Computed values

ωB97X-D3(BJ) predicts that gaseous SiH3(CH2SiMe3)⁺ (doublet, cation of: (trimethylsilylmethyl)silane) has a shortest Si–H bond length (central atom to ligand) of 1.475 Å, a max. central atom-ligand distance d(Si-H) of 1.487 Å, a Si(center)–C(ligand) distance of 1.932 Å, a smallest C-Si-H angle (at the central atom) of 98 degrees, a largest C-Si-H angle (at the central atom) of 111 degrees and a smallest H-Si-H angle (at the central atom) of 113 degrees.